At the r²SCAN level, SrPtIn4 in Pmma shows a nearest neighbours (Pt–In) of 2.65 Å and a nearest neighbours (Sr–Pt) of 3.18 Å.